Computed values

| Compound | Space group | System | Method | Remark | Result |
|---|---|---|---|---|---|
| monoclinic Hf3O8Sn | P2 | - | crystal optics for second-harmonic generation (r2SCAN's bands, shifted to HSE06's gap) | - | shortest phase-matched second-harmonic wavelength 374 nm; Δn at 1064 nm 0.062; Poynting-vector walk-off ρ (optimal PM direction, λ = 1064 nm) 1.1 ° |
| (001) tetragonal CCoEr surface | P42/mmc | - | r2SCAN meta-GGA | - | surface formation energy 2.00 J/m2 |
| KNbSi2O7 | P4bm | - | HSE06 hybrid DFT | - | E_f -2.82 eV/atom |
| C14 Fe2W | - | - | r2SCAN+DMFT at 600 K with a fixed double counting, paramagnetic, with an assumed rate for phonons | - | DMFT resistivity at 600 K 59.4 μΩ-cm |
| (111) B2 strontium sulphide surface | - | - | r2SCAN meta-GGA | may be polar | surface formation energy 1.41 J/m2 |
| rhombohedral O3TiV | R-3 | - | r2SCAN with the gap of HSE06, with independent particles | - | extinction coefficient k of the film at 365 nm 0.15; Re(ñ) of the film at 365 nm 1.34 |
| trigonal O9Ta2Zn4 | P-3c1 | - | HSE06 hybrid DFT | - | lattice thermal conductivity along the most conductive direction at 300 K from the Boltzmann transport equation with HSE06 3.03 W/m-K |
| rhombohedral AgS2Sc | R3m | - | r2SCANh, of the electrons alone, at long wavelengths | - | birefringence magnitude 0.063; refractive index n 2.609 |
| orthorhombic yttrium orthoborate | Cmcm | - | Boltzmann equation in the hybrid HSE06 | - | relative weight of the Wigner coherence term in κ_lat at 300 K (BTE with the HSE06 hybrid functional) 5.80 %; lattice thermal conductivity anisotropy ratio κ_max/κ_min at 300 K (BTE, HSE06) 1.56; HSE06-BTE phonon thermal conductivity at 300 K, minimised over all directions 5.91 W/m-K; HSE06 average phonon linewidth-to-frequency ratio at 300 K 1.7 %; average lattice thermal conductivity at 300 K (HSE06) 7.25 W/m-K |
| BaIn2Sb4 | Pnma | temperature: 900, bands: hse06, carriers: holes, doping: 19 | AMSET without the carriers' screening of phonons (r2SCAN's bands fitted to HSE06's, with spin-orbit coupling) | - | AMSET-predicted Seebeck coefficient α at nh = 10¹⁹ cm⁻³ and T = 900 K 203 uV/K; AMSET power factor S²σ at optimal hole doping at 900 K 5.9 μW/(cm K²); p-type PF_max (AMSET, best axis, 900 K) 21.0 μW/(cm K²); p-type power factor anisotropy at 900 K (AMSET, best-axis peak over worst-axis value at the same doping) 78.8; dimensionless figure of merit at 900 K, optimized over hole concentration, for an assumed phonon thermal conductivity 0.37 |
| hexagonal perovskite rubidium magnesium hydride | P63/mmc | - | r2SCAN meta-GGA | - | ρ_calc 2.62 g/cm3; formation energy with respect to competing phases -13 meV atom⁻¹; cohesive energy Ec 2.23 eV/atom |
| monoclinic GaMnNi3 | C2/c | - | r2SCAN meta-GGA | - | ρ_calc 8.61 g/cm3; formation energy with respect to competing phases 51 meV atom⁻¹; cohesive energy Ec 4.28 eV/atom; DOS at EF 0.53 per eV per atom |
| hexagonal BCNa | P63/mmc | - | r2SCAN meta-GGA | - | calculated band gap 1.34 eV |
| tetragonal Al6MoTi | P4/mmm | - | r2SCAN meta-GGA | - | shear modulus G 106 GPa; Young's modulus 251 GPa |
| orthorhombic lithium nickel vanadate | Imma | - | r2SCAN+U | - | largest site-resolved magnetic moment 1.68 μ_B; saturation magnetization 0.00 T; min(E_non-FM) − EFM -3 meV per magnetic atom |
| (100) monoclinic Pt3RhSb8 surface | P2/m | - | r2SCAN+rVV10 | - | surface formation energy 1.22 J/m2 |